Simulation summary

Task: estimate the r²SCAN result for a neutral Se monovacancy in TlMo3Se3 [No. 176].
Answer: change of the net moment by a vacancy 0.00 μB

Task: estimate the r²SCAN result for barium tellurate (BaTeO4) [No. 14].
Answer: shear modulus 29 GPa and Young's modulus 73 GPa